Computed values

| compound | case | theory | remark | result |
|---|---|---|---|---|
| gas-phase reaction WOI4 → WOI3 + I | - | rev-vdW-DF2//PBE0-D3(BJ) | not checked against measurements | Δ_rH(298 K) 147.4 kJ/mol |
| gas-phase reaction Hf(NMe2)4 + H2O → Hf(NMe2)3(OH) + HNMe2 | - | ωB97M-V//PBE0-D3(BJ) | not checked against measurements | ΔH_rxn at 298 K -61.1 kJ/mol; G(products) − G(reactants) at 298 K and 1 bar -72 kJ/mol; G(products) − G(reactants) at 500 K and 1 bar -81 kJ/mol; G(products) − G(reactants) at 700 K and 1 bar -90 kJ/mol |
| gas-phase reaction Ti(vinyl)(OMe)3 → TiH(OMe)3 + C2H2 | - | ωB97M-V//PBE0-D3(BJ) | not checked against measurements | ΔH_rxn at 298 K 172.6 kJ/mol; G(products) − G(reactants) at 298 K and 1 bar 133 kJ/mol; G(products) − G(reactants) at 500 K and 1 bar 103 kJ/mol; G(products) − G(reactants) at 700 K and 1 bar 74 kJ/mol |
| gas-phase reaction NbF3 → NbF2 + F | - | ωB97M-V//PBE0-D3(BJ) | not checked against measurements; a ground state's spin is unsure | Δ_rH(298 K) 554.7 kJ/mol |
| gas-phase metathesis of ZrCl4 with SiH3N(CH3)2 to form Zr(N(CH3)2)Cl3 and SiH3Cl | - | PW6B95-D3(BJ)//ωB97X-D3(BJ) | not checked against measurements | Δ_rH(298 K) 17.0 kJ/mol |
| the gas-phase reaction Y(MeCp)3 + H2O → Y(MeCp)2(OH) + MeCpH | - | ωB97M-V//PBE0-D3(BJ) | not checked against measurements | ΔH_rxn at 298 K 17.6 kJ/mol; G(products) − G(reactants) at 298 K and 1 bar -4 kJ/mol; G(products) − G(reactants) at 500 K and 1 bar -18 kJ/mol; G(products) − G(reactants) at 700 K and 1 bar -33 kJ/mol |
| the gas-phase reaction Al(C2H5)2Cp → Al(C2H5)Cp + C2H5 | - | optB88-vdW//PBE0-D3(BJ) | not checked against measurements | Δ_rH(298 K) 277.0 kJ/mol |
| gas-phase reaction Ru(acac)3 + HF → RuF(acac)2 + Hacac | acac: acetylacetonato | r²SCAN-D4//PBE0-D3(BJ) | not checked against measurements | ΔH_rxn at 298 K 120.4 kJ/mol |
| gas-phase reaction SiHMe(OEt)2 + HF → SiHF(OEt)2 + CH4 | - | ωB97M(2)//PBE0-D3(BJ) | - | ΔH_rxn at 298 K -153.4 kJ/mol |
| gas-phase reaction CH3NC(CH3)NCO → CH3C(N)NCO + CH3 | - | PBE0-D3(BJ) | not checked against measurements | Δ_rH(298 K) 329.8 kJ/mol; reaction entropy ΔS at T = 298 K and p = 1 bar 167 J/(mol K) |
| homogeneous gas reaction in which Ga(CH3)3 and BCl3 swap ligands to yield Ga(CH3)2Cl and BCl2CH3 | - | CCSD(T)//ωB97X-D3(BJ) | not checked against measurements | Δ_rH(298 K) -88.2 kJ/mol |
| vapor-phase conversion of Pt(CH3)2(CO) into PtH(CH3)2(NH2)(CO) via NH3 oxidative addition | - | PW6B95-D3(BJ)//ωB97X-D3(BJ) | the same calculation in ωB97M-V missed its lab check on transition metals' reaction enthalpies; a species has a lower, rearranged form | Δ_rH(298 K) 58.7 kJ/mol |
| homogeneous gas reaction in which Zn(CH3)2 and Si2H6 swap ligands to yield ZnH(CH3) and CH3SiH2SiH3 | - | PW6B95-D3(BJ)//ωB97X-D3(BJ) | not checked against measurements | Δ_rH(298 K) -10.8 kJ/mol |
| the gas-phase reaction Al(iPr-amd)Cl2 → AlHCl2 + CH3CH(CH3)NC(CH3)NC(CH3)CH3 | iPr-amd: N,N'-diisopropylacetamidinate | RPBE//PBE0-D3(BJ) | not checked against measurements | Δ_rH(298 K) 241.3 kJ/mol |
| gas-phase reaction iPr-dad → CH3CH(CH3)NCHCHNH + CH3CHCH2 | iPr-dad: 1,4-diisopropyl-1,4-diazabutadiene | rev-vdW-DF2//PBE0-D3(BJ) | not checked against measurements | Δ_rH(298 K) 94.3 kJ/mol |
| gas-phase reaction CoI2 → CoI + I | - | r²SCAN-D4//PBE0-D3(BJ) | not checked against measurements; spin-orbit coupling is treated only roughly | Δ_rH(298 K) 294.9 kJ/mol |